Computed values

When orthorhombic YAlS$_3$ (space group No. 40) is calculated with HSE06, the calculated band-gap energy is 3.46 eV. When monoclinic Tl$_2$Ti$_2$O$_5$ (space group No. 12) is calculated with HSE06, the calculated band-gap energy is 3.26 eV. When LiNdTi2O6 (space group Pmc21) is calculated with r2SCAN+rVV10, the bulk modulus B$_0$ is 151 GPa. When orthorhombic SrCu$_4$Ag (space group No. 65) is calculated with r²SCAN, the shear elastic modulus is 33 GPa and the Young's modulus is 88 GPa. We ran r2SCAN+rVV10 on orthorhombic Y$_4$AsTe$_3$ (space group No. 65) and found that its magnetic moment is 0.00 μ_B/atom. When tetragonal Ni$_4$Si (space group No. 87) is calculated with r²SCAN, the average volume per atom is 10.4 A^3/atom. We ran r2SCAN+rVV10 on monoclinic AgMgGaSe$_3$ (space group No. 9) and found that its magnetic moment is 0.00 μ_B/atom. We ran a fit to the RPA's screening (on r2SCAN's bands) on trigonal LiTaTeO$_6$ (space group No. 163) and found that its screening wavenumber is 1.42 Å⁻¹.